Simulation summary

With r²SCAN, we obtain for La2WO6 (space group Pbca, orthorhombic) a cohesive energy with spin-orbit coupling of 6.85 eV/atom.

Calculations on Tl2HgSnBr4 (space group C2/m, monoclinic) with HSE06 yield a calculated least direct gap of 2.18 eV, a calculated band gap with spin-orbit coupling of 1.91 eV and a calculated least direct gap with spin-orbit coupling of 2.02 eV.

Calculations on Ho5Ni2Bi (space group I4/mcm, tetragonal) with r²SCAN yield an absorption of a small sphere in water (400 to 700 nm) of 19 μm²/μm³ and an absorption of a small sphere in water (700 to 1350 nm) of 6.1 μm²/μm³.

Calculations on CuAgGa (space group C2/m, monoclinic) with r²SCAN yield a colour CIELAB (L*) of 86, a colour CIELAB (a*) of 1, a colour CIELAB (b*) of 3 and a colour CIELAB (C*) of 3.